First-principles data

isolated neutral Hf–Hg atom pair, lowest electronic state found, spin-unrestricted by scalar-relativistic MP2 (remark: unlike r2SCAN's) -> number of unpaired electrons (nα − nβ) at r = 1.8 Å 2, number of unpaired electrons (nα − nβ) at r = 2 Å 2
an isolated pair of neutral Re and Os atoms, lowest electronic state found, spin-unrestricted by scalar-relativistic Hartree-Fock (remark: unlike r2SCAN's) -> number of unpaired electrons (nα − nβ) at r = 0.45 Å 1, number of unpaired electrons (nα − nβ) at r = 0.8 Å 5, number of unpaired electrons (nα − nβ) at r = 0.9 Å 5, number of unpaired electrons (nα − nβ) at r = 1 Å 5, number of unpaired electrons (nα − nβ) at r = 1.1 Å 5, number of unpaired electrons (nα − nβ) at r = 1.2 Å 5
an isolated pair of neutral Os and Tl atoms, lowest electronic state found, spin-unrestricted by scalar-relativistic r2SCAN (remark: spin-contaminated, so the true ground state's may differ) -> number of unpaired electrons (nα − nβ) at r = 0.45 Å 1, number of unpaired electrons (nα − nβ) at r = 1.8 Å 1
isolated neutral La–Re atom pair, lowest electronic state found, spin-unrestricted by scalar-relativistic ωB97M-V (remark: unlike r2SCAN's) -> number of unpaired electrons (nα − nβ) at r = 0.7 Å 6, number of unpaired electrons (nα − nβ) at r = 0.8 Å 2, number of unpaired electrons (nα − nβ) at r = 1.8 Å 0.00
isolated neutral Re–Tl atom pair, lowest electronic state found, spin-unrestricted by scalar-relativistic MP2 (remark: unlike r2SCAN's) -> number of unpaired electrons (nα − nβ) at r = 1.4 Å 0.00
an isolated pair of neutral La and Pb atoms, lowest electronic state found, spin-unrestricted by scalar-relativistic Hartree-Fock (remark: unlike r2SCAN's) -> number of unpaired electrons (nα − nβ) at r = 0.7 Å 5, number of unpaired electrons (nα − nβ) at r = 0.8 Å 5, number of unpaired electrons (nα − nβ) at r = 2.4 Å 3, number of unpaired electrons (nα − nβ) at r = 2.6 Å 5